Calculated properties

With LAK on r2SCAN geometries, we obtain for an O atom (bonded to 2 In, 1 Ga and 1 Zn; 3.41 Å from the defect) at interstitial H (charge -1; as a hydroxyl; nearest metals Ga at 2.4 Å, Zn at 2.5 Å, Zn at 2.5 Å, Ga at 2.8 Å and In at 3.0 Å) in amorphous In-Ga-Zn oxide (In:Ga:Zn = 1:4:1) (remark: such values missed their lab check; a learned potential made the glass; it may ionize in a larger cell; metals trap two of the electrons, and in HSE06 such forms are almost never as stable as charge +1) a quadrupole coupling C_Q of ¹⁷O of 1.85 MHz.
With DLPNO-CCSD(T)/CBS//B3LYP-D4 plus ωB97M-V/SMD solvation, we obtain for the aqueous cleavage of the Ge-H bond of GeF3-H by F⁻ (3 further explicit waters, etchant at 1 mol/L, associative path) (remark: this method missed its lab check; no saddle was found, so a constrained structure stands in for it) a Gibbs energy of the first transition state relative to the separated reactants (Ge-O forms and H transfer, 25 °C) of 56.4 kJ/mol.
Calculations on the aqueous cleavage of the Si-Si bond of SiH(SiH3)2-SiH3 (a cluster model of silicon) by H2F3⁻ (3 further explicit waters, etchant at 1 mol/L, associative path) with LC-ωPBE-D3(BJ)/SMD//B3LYP-D4 (remark: this method missed its lab check; the change with temperature is unreliable) yield a log10 of the Eyring rate per bond in s⁻¹ (80 °C, 1 mol/L of etchant) of -7.6.
With RPBE, we obtain for the hcp Ru(0001) / 1 atomic plane of bcc Ta(110) / hcp Ru(0001) junction (bottom/middle/top, surface cell ratio 11:9:11, ε_max = 0.1%, in-plane rotation of close-packed rows between adjacent crystals 5° (lower interface), 5° (upper interface)) (remark: the same calculation in r2SCAN missed its lab check; an idealized interface) a work of adhesion (between the Ta and the upper Ru) of 4.69 J/m².
With ωB97X-D3(BJ), we obtain for gaseous B(SiMe3)Cl2⁻ (doublet, anion of: dichloro(trimethylsilyl)borane) a Hirshfeld charge on the B atom of -0.19 e, a Hirshfeld charge on the trimethylsilyl ligand of -0.29 e, a Hirshfeld charge on each Cl atom of -0.26 e, a Hirshfeld spin population on the B atom of 0.58, a Hirshfeld spin population on the trimethylsilyl ligand of 0.20 and a Hirshfeld spin population on each Cl atom of 0.11.
With r²SCAN, we obtain for a Ga atom (bonded to 4 O at 1.83 to 1.86 Å) in reduced-density amorphous InGaZnO4 (ρ = 4.75 g cm⁻³) (melt-quench model no. 7, without defects) (remark: such values missed their lab check; a learned potential made the glass) a quadrupole coupling C_Q of ⁷¹Ga of 9.3 MHz and a field-gradient asymmetry η of 0.18.
Calculations on randomly placed Si vacancies in ZrSi2 (Cmcm, #63) (c = 5.9/100 per lattice site, or 9% relative to Si sites only) with GGA-PBEsol yield a density of states at the Fermi level of 0.31 states/(eV atom).
With r2SCAN+rVV10, we obtain for the reaction Si-N + NH3 → Si-NH2 + H-N of one molecule with one Si-N bond in Si46N32C26H28 model of a-SiCN:H at 21 at% H (for a single 1.84 Å bond selected for its low transition-state energy, attacked Si coordinated by 1 N and 3 C, leaving N by 3 Si at 84° and 132° to that bond) (remark: this method missed its lab check on reaction energies; the glass is a bond-switching model; this glass's gap and easiest reactions may be those of defects) a free energy of reaction (each gas at 1 bar, 25 °C) of -0.36 eV, a free energy of reaction (each gas at 1 bar, 400 °C) of 0.28 eV and a free energy of reaction (each gas at 1 bar, 900 °C) of 1.11 eV.
Calculations on gaseous CBr (name: bromomethylidyne radical) with ωB97M-V//ωB97X-D3(BJ) yield a C 2p share of the extra electron's orbital in the relaxed anion of 85 %, a Br 4p share of the extra electron's orbital in the relaxed anion of 13 % and a root-mean-square radius of the extra electron's orbital in the relaxed anion of 1.5 Å.
With transition-state theory on rev-vdW-DF2//r2SCAN+rVV10, we obtain for tetrakis(dimethylamido)hafnium adsorbed on a full inhibitor layer of 3-hexyne (bound by hexyne + H* → C6H11*; 2.8 per nm²), less one molecule per cell, on Cu2O(100) with 5.6 bridging OH per nm² (a model of copper's native oxide) (1.43 nm² cell, gas at 10 Pa) (remark: not checked against measurements; with estimated vibrations) a log10 of the equilibrium fractional coverage by the intact molecule, ignoring reactions (250 °C) of -9.2.
Calculations on the dissociation of adsorbed AlF2 into adsorbed AlF and F on Rh(211) with RPBE//rev-vdW-DF2 (remark: this method puts whole depositions too far uphill) yield a reaction energy (each species adsorbed separately) of 0.28 eV.
Calculations on aqueous Si-Ge scission with OH⁻ as the etching species (Si(GeH3)F2-GeH3 cluster for SiGe) (3 extra explicit H2O, [etchant] = 1 M, associative pathway) with LC-ωPBE-D3(BJ)/SMD//B3LYP-D4 (remark: this method missed its lab check; in ωB97M-V/SMD it lies below a neighboring minimum, so is no barrier from that side) yield a Gibbs energy of the first transition state relative to the separated reactants (Si-O forms and 2 H transfers, 25 °C) of 39.7 kJ/mol.
With r2SCAN+rVV10, we obtain for a Ge atom (bonded to 4 F, and to O of the surface) of intact adsorbed GeF4 on α-cristobalite SiO2(101) surface with 4.9 single silanol groups per nm² (adsorbed at an areal density of 0.61/nm²) (remark: at best metastable, as a reacted form is lower) a shortest bond length Ge-F of 1.70 Å, a longest bond length Ge-F of 1.73 Å, a bond length Ge-O (to the surface) of 2.14 Å and a height above the adsorbate-free surface's top heavy atom of 1.9 Å.
With r²SCAN, we obtain for titanium diffusion via vacancies in NiAl (Pm-3m, #221) (on the Ni sublattice, in a pair with one Ni vacancy) (remark: not checked against measurements) a solute-vacancy binding energy (positive if they attract) of 0.16 eV.
With DD-RSH-CAM, we obtain for a vanadium substitutional in α-Ge (remark: an unsure finite-size correction; spin-orbit coupling matters here, and is left out; may be too deep; less sure for a partly filled d or f shell; this method missed its lab check) a transition level above valence band (0/-1) of 0.14 eV and a transition level below conduction band (0/-1) of 0.57 eV.
Calculations on one Cu atom on free-standing graphene with a divacancy whose 4 rim atoms are replaced by O (at the transition state for passing through) with r2SCAN+rVV10 yield a deformation energy of the sheet of 0.02 eV.